DFT results

amorphous InGaZnO4 of low density (5.53 g/cm³), O atom (bonded to 1 In and 2 Zn; 2.79 Å from the defect) at interstitial H (charge +1; as a hydroxyl; nearest metals Ga at 2.3 Å, Zn at 2.4 Å, Zn at 2.5 Å, Zn at 2.5 Å and Ga at 2.9 Å); LAK on r2SCAN geometries (remark: such values missed their lab check; a learned potential made the glass); ¹⁷O quadrupole coupling constant (C_Q) 3.31 MHz
bare (110)-oriented RuAl surface, ordered monolayer of the alkyne C14H26 (R-C≡CH → RCC* + ½ H2, R = dodecyl), 5.32 × 10¹⁴ molecules/cm², 2 per cell; rev-vdW-DF2 (remark: this kind of calculation missed its lab check; r2SCAN+rVV10's magnetism here may be an artefact); SAM thickness (uncoated surface's top atom to molecules' top atom, H atoms excluded) 15.6 Å
reaction Ir(EtCp)(chd)* → Ir(cyclo[CH2CHCHCHCHCH])(EtCp)* + H* on Ir(100), chd: 1,3-cyclohexadiene; RPBE//rev-vdW-DF2 (remark: this method puts whole depositions too far uphill; an adsorbed state has a lower form, perhaps behind a barrier; an adsorbate's ring lies on the surface, and has nearly left its metal); energy change of the surface reaction, each species adsorbed on its own -2.41 eV
otherwise clean Ge(001)-2×1, reaction CH2CH(CH3)2* → H* + CH2C(CH3)2(g) (β-hydride elimination; the group's β H atom goes to a surface Ge atom that is two bonds from its site) at the two atoms of one dimer (Ge-CH2CH(CH3)2 and Ge-H), 2.56 nm² cell; RPBE//r2SCAN+rVV10 (remark: not checked against measurements); energy barrier 1.35 eV; reverse activation energy from the adsorbed products 0.50 eV; overall reaction barrier, maximum energy rise from any state to a subsequent state, including product desorption 1.35 eV
bare Rh(111), ordered monolayer of the carboxylic acid C12H24O2 (R-COOH → RCOO* + ½ H2, R = undecyl), 5.36 molecules per nm², 1 per cell; r2SCAN+rVV10 on rev-vdW-DF2 geometries (remark: this kind of calculation missed its lab check; such changes were mostly too negative); work function change upon coating -1.69 eV
O_i in a-In-Ga-Zn-O (In:Ga:Zn = 2:1:2), at a site where it rests at charge 0 as a peroxide ion, with O bonded to Zn at 1.99 Å, Zn at 2.05 Å, and O bonded to Ga at 2.10 Å, In at 2.24 Å, Zn at 2.25 Å; HISS (remark: a learned potential made the glass; not checked against measurements, and a related check on crystals missed; a single hole may be bound too weakly; one site in one model); effective U of the defect -1.94 eV
elementary step MoBr₄* → MoBr₃* + Br* on NH-covered Mo(110) with 10.7 preadsorbed NH per nm², supercell area of 1.12 nm²; r2SCAN+rVV10//rev-vdW-DF2 (remark: the same calculation in rev-vdW-DF2 missed its lab check on clean surfaces' barriers; the top lies below the separated reactants or products); TS energy vs. gas-phase reactant -3.15 eV
excess W atom in non-crystalline Ta₃N₅, energetically preferred site of each cell, arithmetic mean over cells; DD-PBE0 on r2SCAN geometries (remark: not checked against measurements; a learned potential made the glass; charge or spin leaves the guest in some cells; an electronic state is unsure; a charge between them is left out, as it didn't stay on the guest); ε(+6/+4) − E_v 1.49 eV
amorphous SiO₂ surface model (OH coverage = 4.1 nm⁻²), band of the rock of CH3 bonded to Si (mixed with the antisymmetric Si-C stretch of CH3 bonded to Si; the 3rd highest in wavenumber of 3 such; one mode per cell) at the reacting site after the step O-H* + SiMe3(OMe) → O-SiMe2(OMe)* + CH4, 1.5 nm² surface cell; rev-vdW-DF2 (remark: not checked against measurements; one small patch, and a learned potential made the glass; the product may have lower forms); IR intensity per cell with the field normal to the surface 6.7 km/mol
zinc-blende ZnS (space group F-43m), vacancy of S, charge -2, atom: Zn with 1 Zn at 2.41 Å and 3 S at 2.44 to 2.72 Å, 1.9 Å from the defect; PBEsol ΔSCF on r2SCAN geometries (remark: such values missed their lab check, which had only other elements); E_B(Zn 2p) − E_B(Zn 2p, perfect crystal) -1.35 eV
3C-SiC (space group F4̄3m), boron–phosphorus defect pair (B_C–P_Si), 3C polytype, charge +1, spin 1/2, about Cs symmetry, nucleus: Si with 3 C at 1.87 to 1.90 Å and 1 B at 2.01 Å, 2.01 Å from the atom with the most spin, mean of 2 alike; DD-PBE0 on HSE06 geometries (remark: probably depends on the cell's size; the isotropic part lacks core polarization); ²⁹Si isotropic hyperfine coupling constant -4.53 MHz; anisotropic ²⁹Si hyperfine constant b (A∥ = a + 2b) -13.5 MHz
gas-phase oxidative addition Mo(EtCp)2 + H2O → MoH(EtCp)2(OH); ωB97X-D3(BJ); Hirshfeld partial charge on Mo in the reaction product 0.48 e